In3 Mg2 N4 Na2 Zr8 (space group P3m1) / r2SCAN / net spin moment 0.00 μB per atom
ThCr2Si2-type BaRu2As2 (space group I4/mmm) / r2SCAN / density 7.57 g/cm^3 / E_hull (compound itself excluded from the hull) -157 meV atom⁻¹ / energy of cohesion 4.89 eV atom⁻¹ / D(E_F) 0.34 per eV per atom
C5 Mo1 Nb4(310) (space group I4/m) / r2SCAN (remark: on (310), with the saddle 0.19 eV below the gas) / energy barrier for dissociating gaseous H2O on the surface (r²SCAN) 0.00 eV
Mg3Ni2Sn (space group Fd-3m) / r2SCAN+rVV10 / heat of formation -0.22 eV atom⁻¹
Cu8 Gd1 Mg3 Se12 Si3 Te4 V1 (space group Pm) / r2SCAN / volume per atom 23.4 Å³/atom
O13 Y2 Zr5 (space group P1) / r2SCAN / density 5.81 g/cm^3 / E_hull (compound itself excluded from the hull) 7 meV atom⁻¹ / energy of cohesion 7.46 eV atom⁻¹
N3 Y1 Zr2(10-12) (space group P-3m1) / r2SCAN / vacuum work function 1.81 eV
Ba5Ru2O9I2 (space group R-3m) / HSE06 / calculated band-gap energy 2.25 eV
C3 N1 Ti5 (space group R3m) / r2SCAN / volume per atom 11.0 Å³/atom
C3 In2 N6 (space group P6_3/mcm) / r2SCAN / density 3.79 g/cm^3 / E_hull (compound itself excluded from the hull) 68 meV atom⁻¹ / energy of cohesion 5.09 eV atom⁻¹
Cu31 O16(0001) (space group R-3m), slab: large / r2SCAN / H2O adsorption energy using the regularized-restored SCAN (r²SCAN) functional -1.09 eV / NH3 adsorption energy using the regularized-restored SCAN (r²SCAN) functional -1.70 eV / adsorption energy of H2O relative to that of NH3 at the r²SCAN level 0.61 eV
Ge1 In12 Se35 Si12 (space group Cm) / r2SCAN+rVV10 / heat of formation -0.57 eV atom⁻¹